Calculated properties

## Nb2Co3Ni3 (C222)
r2SCAN+rVV10 results
ΔE$_f$: -0.1 eV per atom

## GaAl3AsSb3 (Amm2)
r2SCAN+D3(BJ) results
remark: doubtful: it includes the strain energy of another functional's geometry
ΔE$_f$: -0.3 eV per atom

## tetragonal SnPbTi$_2$O$_6$ (I4mm, no. 107)
GGA-PBEsol results
ΔE$_f$: -2.4 eV per atom

## cubic Rb$_2$MgZnF$_6$ (Fm$\bar{3}$m, no. 225)
GGA-PBEsol results
ΔE$_f$: -2.9 eV per atom

## orthorhombic LaLuAg$_2$Cu$_2$Zn$_6$ (Imm2, no. 44)
SG4 results
ΔE$_f$: -0.3 eV per atom

## ZrSi3CGe3 (Pmm2)
mBEEF results
ΔE$_f$: 0.1 eV per atom

## orthorhombic VCo$_5$ (Cmmm, no. 65)
r²SCAN results
remark: doubtful
ΔE$_f$: 0.0 eV per atom

## hexagonal YMoC$_2$ (P6$_3$/mmc, no. 194)
r²SCAN results
ΔE$_f$: -0.3 eV per atom

## D1a WNi$_4$
GGA-PBEsol results
ΔE$_f$: -0.1 eV per atom

## orthorhombic TaNb$_3$Pt (Cmmm, no. 65)
r2SCAN+D3(BJ) results
ΔE$_f$: -0.2 eV per atom

## monoclinic ZrSn$_2$Se$_6$ (C2/m, no. 12)
rVV10 results
ΔE$_f$: -0.6 eV per atom

## monoclinic Ba$_2$MgAl$_2$As$_4$ (C2/m, no. 12)
r2SCAN+D3(BJ)-ATM results
ΔE$_f$: -1.0 eV per atom